With r²SCAN+rVV10 on rev-vdW-DF2 geometries, we obtain for an ordered monolayer of the sulfonic acid C12H26O3S (R-SO3H → RSO3* + ½ H2, R = dodecyl) on bare NiAl(110) (remark: not checked against measurements; a small difference, which magnifies errors) an incremental reaction energy per added molecule (3.46 → 4.33 nm⁻², negative if exothermic) of -2.9 eV.

With optB88-vdW on rev-vdW-DF2 geometries, we obtain for an ordered monolayer of the thiol C6HF5S (R-SH → RS* + H*, R = pentafluorophenyl, H* on a surface anion) on clean rutile SnO2 (110) surface (remark: not checked against measurements; sensitive to the slab's thickness; a small difference, which magnifies errors) an incremental reaction energy per added molecule (1.86 → 2.33 nm⁻², negative if exothermic) of -1.7 eV and an incremental reaction energy per added molecule (2.33 → 3.11 nm⁻², negative if exothermic) of -1.6 eV.